Calculated properties

Calculations on the reaction cyclo[C(CH(CH3)2)CH2CH2C(CH3)CHCH]* → cyclo[C(CH(CH3)2)CHCH2C(CH3)CHCH]* + H* on Ru(10-15) with optB88-vdW//rev-vdW-DF2 (remark: the same calculation in rev-vdW-DF2 missed its lab check) yield an activation barrier relative to the adsorbed reactant of 0.24 eV and an apparent activation energy relative to the gas-phase reactant of -2.94 eV.
Calculations on an O atom (bonded to 3 Ga; 3.67 Å from the defect) at an O vacancy (charge +2; the missing O was bonded to 3 Ga; nearest metals Ga at 1.9 Å, Ga at 2.0 Å, Ga at 2.1 Å, Ga at 2.7 Å and Ga at 2.9 Å) in non-crystalline Ga₂O₃ with HSE06 on r2SCAN geometries (remark: such values missed their lab check; a learned potential made the glass) yield a ¹⁷O C_Q of 5.66 MHz.
With rev-vdW-DF2, we obtain for an ordered monolayer of the alkyne C20H38 (R-C≡CH → RCC* + ½ H2, R = octadecyl) on pristine Cu(100) (4.51 molecules per square nanometre, with 2 in the computational cell) a number of gauche torsions along the tails, N_g of 0 per cell, an average number of molecule–surface bonds of 6 per molecule and a mean d(C_mol–Cu_surf) of 2.16 angstrom.
With transition-state theory on r2SCAN+rVV10, we obtain for the reaction N-H* + Mo(NMe2)4 → N-Mo(NMe2)3* + HNMe2 (Mo(NMe2)4 = tetrakis(dimethylamido)molybdenum) at a full inhibitor layer of acetylacetone (enol) (bound by Hacac + NH2* → C5H7O2* + NH3; 3.4 per nm²), less one molecule per cell, on amorphous Si₃N₄ film surface with NH₂ and NH site densities of 4.3 and 4.3 nm⁻², respectively (1.16 nm² supercell, gas pressure 10 Pa) (remark: not checked against measurements; its edge-sharing tetrahedra may be unusually reactive; one patch of a glass that a learned potential made; the slab has a lower form; with estimated vibrations) an Arrhenius parameter E_a for the rate constant from the adsorbed state at 250 °C of 3.67 eV, a log10(A / s⁻¹) for the reaction from the adsorbed state at 250 °C of 13.1, a log10 k_fwd (k_fwd in s⁻¹, adsorbed reactant) at 250 °C of -22.2 and a log10 γ (γ = reaction probability per collision) at 250 °C of -32.3.